Simulation summary

Calculations on intermetallic TiNbCoAl3 in Amm2, #38 with DFT-PBEsol yield an energy of formation of -0.3 eV per atom.